DFT results

[r2SCAN] Ga4 La1 Rh1 Ru2 in R-3m, #166: states at the Fermi level per eV per atom of its element (La 5d) = 1.08, states at the Fermi level per eV per atom of its element (La 4f) = 0.092, states at the Fermi level per eV per atom of its element (Ru 4d) = 1.24, states at the Fermi level per eV per atom of its element (Rh 4d) = 0.50, states at the Fermi level per eV per atom of its element (Ga 4s) = 0.031, states at the Fermi level per eV per atom of its element (Ga 4p) = 0.26
[r2SCAN] Ag1 Ca1 Si3 Yb1 in Fmmm, #69: mean interband ε2 from 800 to 2500 nm = 18
[r2SCAN+rVV10] Laves phase CsBi2 in Fd-3m: states at the Fermi level = 0.43 per eV per atom
[r2SCAN] Heusler Co2TaAl: nearest neighbours (Co–Al) = 2.56 Å, nearest neighbours (Co–Ta) = 2.56 Å
[r2SCAN] Cs2 F8 Sb1 in C2/m, #12: net magnetic moment = 0.1 μB/atom
[r2SCAN] Ge3 Ir4 La2 Rh1 in P-4m2, #115, 193Ir Mössbauer spectrum: mean isomer shift against Ir metal = 0.11 mm/s
[r2SCAN+rVV10] Br5 Cs2 Pb1 Rb1 in Immm, #71: formation energy = -1.6 eV/atom
[r2SCAN] As3 Ca5 F1 O12 in P-1, #2: elastic constant (C24) = -5.2 GPa, elastic constant (C25) = 9.2 GPa, elastic constant (C26) = 8.5 GPa, elastic constant (C34) = 1.9 GPa, elastic constant (C35) = 3.5 GPa, elastic constant (C36) = 0.7 GPa
[r2SCAN] Y2Pd4Ga3Al in P-4m2: interband ε2 (0.5 eV) = 106, interband ε2 (0.75 eV) = 52, interband ε2 (1 eV) = 34, interband ε2 (1.25 eV) = 25, interband ε2 (1.5 eV) = 16, interband ε2 (2 eV) = 8.8
[r2SCAN] CuSeO3 in P21/c: shear modulus = 26.3 GPa, Young's modulus = 66.2 GPa, Poisson ratio = 0.26, density = 4.68 g/cm³, hydrostatic bulk modulus = 44.4 GPa, universal anisotropy index = 0.42
[r2SCAN+rVV10] Bi1 La3 Rb4 S8 in R-3m, #166: volume = 30 Å³/atom
[r2SCAN+U] K3Co2O4 in C2/c: hole mass (at 2° from c) = 1.9 m_e, hole mass (along b) = 15 m_e, hole mass (at 2° from the normal to the bc plane) = 36 m_e
[r2SCAN] C1 La1 Mo1 Si2 W1 in Pmmm, #47: permittivity at 633 nm (ε1) = 3.0, permittivity at 633 nm (ε2) = 24
[r2SCAN] Au1 Ga2 Ti2 in P4/mbm, #127: quadrupole coupling size (Ga) = 21.2 MHz, highest NQR line (Ga) = 10.6 MHz
[r2SCAN+rVV10] C4H4N8 in P21/c, #14: mean electron effective mass = 1.90 m_e
[r2SCAN] Ba2 Pd1 Zn7 in P-4m2, #115: mean Bader charge (Ba) = 1.23 e, mean Bader charge (Pd) = -0.77 e, mean Bader charge (Zn) = -0.24 e
[r2SCAN] ordered SrGe1.5Si0.5 in Fmmm, #69: unscreened plasma energy of free electrons = 3.95 eV, least unscreened plasma energy over polarisations = 2.71 eV, lowest plasmon = 12.78 eV, plasmonic quality −ε1/ε2 at 633 nm = 0.35, sunlight absorbed by an opaque piece = 46 %, daylight through a 10 nm film = 40 %
[r2SCAN] S2 Sn1 Ti1 in P63/mmc, #194: formation energy = -1.1 eV/atom
[r2SCAN] Cu1 Ga1 Mn1 Pt1 in F-43m, #216: wavelength (dip in reflectance) = 440 nm, reflectance (dip in reflectance) = 34 %
[r2SCAN] Ba1 Mn1 N3 in Cmcm, #63: mean Bader basin volume (Ba) = 24.3 Å³, mean Bader basin volume (Mn) = 9.6 Å³, mean Bader basin volume (N) = 13.7 Å³
[r2SCAN] Ca1 La1 Rh4 in F-43m, #216: shear modulus = 48.5 GPa, Young's modulus = 131 GPa, Poisson ratio = 0.35, density = 8.96 g/cm³, hydrostatic bulk modulus = 141 GPa, universal anisotropy index = 0.24
[r2SCAN] Ge1 O12 S3 Zn1 in R3c, #161: mean Bader basin volume (Zn) = 8.9 Å³, mean Bader basin volume (Ge) = 5.8 Å³, mean Bader basin volume (S) = 3.4 Å³, mean Bader basin volume (O) = 14.7 Å³
[r2SCAN] La2 O7 Pt2 in Fd-3m, #227: field gradient Vzz (La) = -16.1 ×10²¹ V/m², field gradient's asymmetry (La) = 0.00, quadrupole coupling size (La) = 80.2 MHz, highest NQR line (La) = 17.2 MHz
[r2SCAN] CaCu5-type ThCo5: states at Fermi level with spin-orbit coupling = 0.97 per eV per atom
[r2SCAN shifted to the HSE06 gap+SOC] Pb1 Te1 in P63/mmc, #194: theoretical onset above band gap = 0.14 eV, onset of direct absorption at 10 per μm = 1.33 eV, direct absorption at 589 nm = 57 per μm, efficiency of an ideal solar cell 0.5 μm thick by direct absorption = 13.2 %
[r2SCAN] Ni4 Pd5 Pt2 in C2/m, #12: site moments (Pt) = 0.38 μB
[r2SCAN+rVV10] C17H15ClCuN2O2 in P-1, #2: distance to the next valence band of its spin = 0.19 eV
[r2SCAN] Ba2 Ge2 N1 Ru2 in C2/m, #12: mean Bader basin volume (Ba) = 26.7 Å³, mean Bader basin volume (Ru) = 20.6 Å³, mean Bader basin volume (Ge) = 24.9 Å³, mean Bader basin volume (N) = 13.2 Å³
[r2SCAN] Al2 Ni1 S4 in P4122, #91: energy above hull = 0.0 meV/atom, cohesive energy = 4.42 eV/atom, density = 3.28 g/cm³
[r2SCAN] Ag1 Au3 Ca2 Sn4 in P-4m2, #115: elastic constant (C11) = 79.2 GPa, elastic constant (C12) = 55.5 GPa, elastic constant (C13) = 66.5 GPa, elastic constant (C33) = 112 GPa, elastic constant (C44) = 8.4 GPa, elastic constant (C66) = 16.7 GPa
[r2SCAN+U] Cr1 La2 Mg1 O6 in C2/m, #12: mean electron effective mass = 2.40 m_e
[r2SCAN+U] VSiO(PO4)2 in P4/ncc: mean Bader charge (V) = 2.21 e, mean Bader charge (Si) = 3.37 e, mean Bader charge (P) = 3.92 e, mean Bader charge (O) = -1.49 e